We ran r²SCAN+U on Cu5FeRh6O13 [P3m1] and found that its shear modulus is 49 GPa and its E is 134 GPa. When ThScMnO5 [P-1] is calculated with r²SCAN+U, the volume per atom is 12 Å^3/atom.